- non-crystalline SiOₓ of composition x = 1.75 (Si₄₀O₇₀ cell), reaction Si-Si + NH3 → Si-NH2 + H-Si of one molecule with one Si-Si bond, breaking one 2.37 Å bond picked to give a low-energy transition state, where the target Si bonds to 2 O and 2 Si and the outgoing Si to 3 O and 1 Si, making angles of 103°, 112° and 117° with the bond being broken: transition-state theory on r2SCAN+rVV10 (remark: not checked against measurements; the glass is a bond-switching model; other bonds change too; may be several orders of magnitude too high; no tunnelling or back reaction) log10 of the rate constant in s⁻¹ (once the molecule is beside the bond, 25 °C) -27.3, log10 of the rate per bond in s⁻¹ (in equilibrium with the gas at 1 bar, 25 °C) -29.3
- cubic C1 Nb1 (Fm3̄m), Reᵢ: RPBE on r2SCAN geometries (remark: not checked against measurements; the ideal crystal is unstable in this method) solution energy (against bulk Re) 8.92 eV
- gaseous W(CO)4(OH2), name: aquatetracarbonyltungsten: binary-encounter-Bethe (BEB) theory on G0W0 levels//ωB97X-D3(BJ) (remark: not checked against measurements) peak total electron-impact ionization cross section 22.1 Å², electron energy at the peak of the ionization cross section 81 eV
- V at the fcc Cu Σ5 (310)[001] symmetric tilt GB, one solute per 0.81 nm² of boundary area: DFT-PBEsol (remark: only its sign in r2SCAN was checked against measurements) Rice-Wang change in the work of separation per solute atom (negative if embrittling) (solute left where the cleavage finds it) 0.91 eV
- sapphire (Al₂O₃), Co_Al, total spin moment of 3 μB in the -1 charge state and 2 μB in the -2 charge state: HISS (remark: such values missed their lab check) relaxation energy (charge -1, from the geometry of charge -2) 1.18 eV, Huang Rhys factor (charge -1, from the geometry of charge -2) 14, effective phonon energy (charge -1, along the -1/-2 configuration coordinate) 76 meV, relaxation energy (charge -2, from the geometry of charge -1) 1.14 eV, Huang Rhys factor (charge -2, from the geometry of charge -1) 14, effective phonon energy (charge -2, along the -1/-2 configuration coordinate) 72 meV
- Al (Fm-3m), Bi migration by the vacancy mechanism, on Al's site, paired with a vacancy of Al: PBEsol on r2SCAN geometries (remark: not checked against measurements) migration barrier (in all three dimensions) 0.67 eV, top of the highest hop in which the guest moves (above the lowest guest-vacancy pair) 0.24 eV, solute-vacancy binding energy (positive if they attract) 0.45 eV
- clean Re(0001), ordered monolayer of the amine C8H19N (R-NH2 → RNH2*, R = octyl), 1-molecule cell, 5.08 molecules/nm²: rev-vdW-DF2 (remark: this kind of calculation missed its lab check; such changes were mostly too negative) change in work function on coating -3.07 eV
- amorphous In-Ga-Zn-O (In:Ga:Zn = 2:1:1), O atom (neighbours Ga at 1.83 Å (which has 4 O), Zn at 1.93 Å (5 O), In at 2.25 Å (6 O)), non-defective cell, melt-quench realization 8, spectrum broadened by 1 eV, photon energies calibrated using the experimental ZnO peak: r2SCAN with a full core hole (remark: not checked against measurements; a learned potential made the glass) peak cross-section of the O K-edge absorption (1st of 2 peaks) 1.13 Mb, peak cross-section of the O K-edge absorption (2nd of 2 peaks) 0.48 Mb